{"formula": "amorphous In-Zn oxide (In:Zn = 5:1)", "case": "Zn atom (bonded to 4 O; 3.48 Å from the defect) at an O vacancy holding one H (charge +1; as H on metal; the missing O was bonded to 3 In and 1 Zn; nearest metals In at 1.8 Å, In at 2.0 Å, Zn at 2.2 Å, In at 2.4 Å and In at 3.4 Å)", "xc": "r2SCAN", "remark": "not checked against measurements; a learned potential made the glass; includes a lasting rearrangement of the glass; without the cell's charged background, about 0.2 eV higher per unit of positive charge; with the core hole its sign may differ", "Zn 1s binding energy shift in the initial-state approximation, relative to the Zn mean in the pristine film [eV]": 0.37, "initial-state Zn 1s core-level shift (CLS) from the same atom's binding energy in the pristine structure [eV]": 0.12}
{"formula": "w-Al0.75Sc0.25N with 6.25% Zr and 2.08% compensating vacancies on the cation sublattice", "case": "(0001) film, +2% biaxial strain, one Al32Sc12Zr3N48 SQS, lowest-barrier unconstrained switching path found, 48 f.u.", "xc": "HSE06 on r²SCAN+rVV10 geometries", "remark": "not checked against measurements", "ferroelectric switching barrier [meV per formula unit]": 37.6}
{"formula": "pristine Co(0001)", "case": "ordered monolayer of the phosphonic acid C18H39O3P (R-PO(OH)2 → RPO3* + H2, R = octadecyl), grafting density 3.17 molecules/nm², 1 per simulation cell", "xc": "r²SCAN+rVV10 on rev-vdW-DF2 geometries", "remark": "not checked against measurements", "grafting energy per molecule from the vapour onto the ungrafted surface (favourable when negative) [eV]": -2.98, "Φ_bare [eV]": 5.13}
{"formula": "SiO2", "sg": "P41212", "case": "(101) surface, α-cristobalite structure, 16.1 Å slab, relaxed in the 1×1 cell, cut between atomic planes 0.43 Å apart, with O outermost on both sides", "xc": "r2SCAN", "remark": "may depend on the slab's thickness; the slab may have begun to change phase, so it may depend on the thickness; the clean faces are a reconstruction, which may need heat to form; may be a surface state", "ionization energy from the highest occupied level [eV]": 8.48}
{"formula": "α-aluminum oxide", "sg": "R-3c, rhombohedral", "case": "substitutional scandium impurity at the aluminum site, net charge -1, 1 unpaired e⁻, 1E20 defects/cc, free-carrier scattering omitted", "xc": "r²SCAN + T-matrix and Boltzmann transport", "remark": "this method missed its lab check on dopants that give free carriers; the defect's scattering is probably a little low; leaves out scattering by the defect's spin or reorientation", "mean phonon-defect scattering rate τ⁻¹ at a frequency of 2 THz [ns⁻¹]": 0.34, "mean phonon-defect scattering rate τ⁻¹ at a frequency of 3 THz [ns⁻¹]": 1.9, "mean phonon-defect scattering rate τ⁻¹ at a frequency of 4 THz [ns⁻¹]": 7.8, "mean phonon-defect scattering rate τ⁻¹ at a frequency of 6 THz [ns⁻¹]": 150, "mean phonon-defect scattering rate τ⁻¹ at a frequency of 8 THz [ns⁻¹]": 100, "mean phonon-defect scattering rate τ⁻¹ at a frequency of 12 THz [ns⁻¹]": 130}
{"formula": "a-In-Ga-O (cation ratio In:Ga = 1:5)", "case": "O atom (bonded to 1 In and 2 Ga; 2.22 Å from the defect) at an O vacancy holding one H (charge -1; as H on metal; the missing O was bonded to 1 In and 2 Ga; nearest metals Ga at 1.3 Å, Ga at 1.8 Å, In at 2.4 Å, Ga at 3.1 Å and Ga at 3.6 Å)", "xc": "r2SCAN", "remark": "not checked against measurements; a learned potential made the glass; the structure isn't a minimum in HSE06; it may ionize in a larger cell; metals trap two of the electrons, and in HSE06 such forms are almost never as stable as charge +1; without the cell's charged background, about 0.2 eV higher per unit of positive charge; with the core hole its sign may differ", "O 1s binding energy shift in the initial-state approximation, relative to the O mean in the pristine film [eV]": -0.68, "initial-state O 1s core-level shift (CLS) from the same atom's binding energy in the pristine structure [eV]": -0.29}
{"formula": "aqueous [WO(C2O4)(OH)(H2O)2]", "case": "octahedral, doublet, ligand bound by 2 carboxyl O; ligand, in any protonation state: oxalate", "xc": "ωB97M-V/SMD//B3LYP-D4 with 12 explicit outer waters", "total IAO charge on the outer water molecules [e]": 0.22}
{"formula": "F-43m AlAs host with cadmium incorporated at 3.12% of the aluminum lattice positions (6.8×10²⁰ cm⁻³)", "case": "neutral dopants in a periodic supercell, undoped r2SCAN lattice parameters, without SOC", "xc": "TASK on r²SCAN geometries", "remark": "not checked against measurements", "scattering potential of the dopant for valence band holes (product of cell volume and r.m.s. matrix element, wave vector change 0.55 Å⁻¹, 0.17 eV from the band edge) [eV Å³]": 110}